Computed values

r2SCAN meta-GGA predicts that the (11-20) Co4IrRu2 surface [R3m, rhombohedral] (t_film = 3.9 Å) (remark: doubtful) has an E_surf of 2.6 J/m².
DFT-LDA predicts that the (110) surface of Ta2Nb2Ru [I4/mmm] (9.0 Å film) (remark: doubtful: it includes the strain energy of another functional's geometry) has an E_surf of 2.8 J/m².
HSE06 hybrid DFT gives the (010) Co8Fe2MnNi surface [Cmm2, orthorhombic] (t_film = 15.7 Å) (remark: doubtful: it includes the strain energy of another functional's geometry) an E_surf of 1.4 J/m².
r2SCAN+rVV10 gives the (010) In2MnS6Zr2 surface [C2/m, monoclinic] (t_film = 16.3 Å) (remark: not the ground state; doubtful: it includes the strain energy of another functional's geometry) an E_surf of 1.0 J/m².
DFT (PBEsol) predicts that the (110) NbPt2 surface [I4/mmm, tetragonal] (t_film = 7.2 Å) has an E_surf of 1.9 J/m².
WC gives the (001) N4YZr4 surface [I4/m, tetragonal] (t_film = 9.1 Å) (remark: doubtful: it includes the strain energy of another functional's geometry) an E_surf of 1.7 J/m².
SevenNet-0 (machine-learned potential) predicts that the (100) surface of KTlS [P21/m] (5.6 Å film) has an E_surf of 0.1 J/m².
MACE-MPA-0+D3(BJ) (machine-learned potential) predicts that the (11-20) LaLuO3 surface [P3m1, trigonal] (t_film = 7.5 Å) has an E_surf of 1.4 J/m².
vdW-DF3-opt2 gives the (11-20) As2Hg surface [P-3m1, trigonal] (t_film = 9.2 Å) (remark: doubtful: it includes the strain energy of another functional's geometry) an E_surf of 0.4 J/m².
r2SCAN+D4 predicts that the (11-20) AlCdSbSe surface [R3m, rhombohedral] (t_film = 6.5 Å) has an E_surf of 0.6 J/m².
HSE06 hybrid DFT predicts that the (11-20) Ni2PtSi4 surface [R-3m, rhombohedral] (t_film = 7.3 Å) (remark: doubtful: it includes the strain energy of another functional's geometry) has an E_surf of 1.7 J/m².
optPBE-vdW gives the (100) Hf2IrSi2 surface [P4/mbm, tetragonal] (t_film = 12.4 Å) (remark: doubtful: it includes the strain energy of another functional's geometry) an E_surf of 2.0 J/m².
HISS gives the (100) Mo3V3W2 surface [Immm, orthorhombic] (t_film = 4.6 Å) (remark: doubtful: it includes the strain energy of another functional's geometry) an E_surf of 3.9 J/m².
MACE-MPA-0 (machine-learned potential) predicts that the (110) MgPd2Sc3 surface [P4/mmm, tetragonal] (t_film = 11.9 Å) has an E_surf of 1.0 J/m².
vdW-DF2 predicts that the (11-20) surface of Hf4CN3 [P-3m1] (7.9 Å film) (remark: doubtful: it includes the strain energy of another functional's geometry) has an E_surf of 2.4 J/m².
DFT (PBEsol) predicts that the (010) BTe4Zr4 surface [C2/m, monoclinic] (t_film = 3.7 Å) has an E_surf of 1.1 J/m².
DFT-LDA predicts that the (10-10) BrCl2Cs3 surface [P-3m1, trigonal] (t_film = 12.8 Å) (remark: doubtful: it includes the strain energy of another functional's geometry) has an E_surf of 0.3 J/m².
DFT (PBEsol) predicts that the (110) surface of NbWMo [C2/m] (7.8 Å film) has an E_surf of 3.4 J/m².
DFT (PBEsol) predicts that the (001) Cu5Pt2 surface [C2/c, monoclinic] (t_film = 17.0 Å) has an E_surf of 2.2 J/m².
HSE06 hybrid DFT predicts that the (10-10) hexagonal close-packed Ba surface (t_film = 7.5 Å) (remark: doubtful: it includes the strain energy of another functional's geometry) has an E_surf of 0.3 J/m².
MACE-MPA-0 (machine-learned potential) gives the (100) Fe4NiPt4 surface [I4/mmm, tetragonal] (t_film = 16.1 Å) an E_surf of 2.2 J/m².
HSE06 hybrid DFT gives the (100) surface of SrMg4Ga2 [Cmmm] (6.8 Å film) (remark: doubtful: it includes the strain energy of another functional's geometry) an E_surf of 0.9 J/m².
HSEsol gives the (10-10) surface of MoCo5 [P-62m] (3.8 Å film) (remark: doubtful: it includes the strain energy of another functional's geometry) an E_surf of 2.0 J/m².
DFT (PBEsol) gives the (110) surface of HfTiMoNi [P4mm] (9.0 Å film) an E_surf of 2.3 J/m².